DFT results

low-density non-crystalline InGaZnO₄ (mass density 4.75 g/cm³), O atom (bonded to 1 In and 2 Ga; 2.92 Å from the defect) at an O vacancy (charge 0; the missing O was bonded to 3 In; nearest metals In at 1.8 Å, In at 1.9 Å, In at 2.3 Å, Ga at 3.2 Å and Zn at 3.6 Å) by LAK on r2SCAN geometries (remark: such values missed their lab check; a learned potential made the glass) -> quadrupole coupling C_Q of ¹⁷O 5.66 MHz
amorphous SiO2 with 4.1 OH per nm², reaction [C4H7O2]* + Ru(EtCp)2 → EtCp* + [C4H7O2]Ru(EtCp) (Ru(EtCp)2 = bis(ethylcyclopentadienyl)ruthenium) at a full inhibitor layer of butanoic acid (bound by nPrCOOH + OH* → C4H7O2* + H2O; 3.4 per nm²), less one molecule per cell,, 1.45 nm² cell, gas at 10 Pa by transition-state theory on ωB97M-V//r2SCAN+rVV10 (remark: not checked against measurements; from a constrained structure, not a true saddle; one patch of a glass that a learned potential made; the slab has a lower form; with estimated vibrations) -> log10 of the rate constant of the reaction from the adsorbed state in s⁻¹ (250 °C) -28.2